First-principles data

formula & system & method & remark & result \\
\hline
CH2CCO on the (111) surface of rhodium & - & RPBE//rev-vdW-DF2 & the same calculation in rev-vdW-DF2 missed its lab check on binding energies & Gibbs adsorption energy within the harmonic approximation at 200 °C and 10 Pa -0.71 eV; Gibbs adsorption energy within the harmonic approximation at 300 °C and 10 Pa -0.43 eV; Gibbs adsorption energy within the harmonic approximation at 400 °C and 10 Pa -0.16 eV \\
gas-phase dissociative electron attachment e⁻ + dmbd → CH3C(CH2)C(CH)CH3⁻ + H & parent molecule: 2,3-dimethyl-1,3-butadiene & PBE0-D3(BJ)//ωB97X-D3(BJ) & not checked against measurements & thermochemical threshold at 0 K 3.70 eV \\